First-principles data

| Formula | Space group | measured | Functional | Formation energy [eV/atom] |
|---|---|---|---|---|
| ordered Na1.75Li0.25O | R3m, no. 160 | - | r²SCAN | -1.40 |
| CuHf3H4 | P4/mmm, no. 123 | - | r²SCAN | -0.43 |
| CrB-type PtTh | - | - | r²SCAN | -1.31 |
| RbNaSO3 | P-3m1 | - | r²SCAN+rVV10 | -1.87 |
| GaHgTl2Te5 | Imm2, no. 44 | - | r²SCAN+rVV10 | -0.23 |
| WCsO3F | Cm, no. 8 | - | r²SCAN | -2.60 |
| Cs2OsWO8 | I-42m | - | r²SCAN | -1.72 |
| Sr2N | P-3m1 | - | PBEsol | -0.63 |
| KCN | R3m, no. 160 | KCN (Fm-3m): formation enthalpy -113 kJ/mol, or -0.39 eV/atom (298 K) | HSE06 | -0.23 |
| Y2GeCl2 | P-3m1 | - | r²SCAN+rVV10 | -1.96 |
| NiMg2Y | Cmcm, no. 63 | - | r²SCAN | -0.21 |
| AlNaSi2S6 | Cc, no. 9 | - | r²SCAN | -1.03 |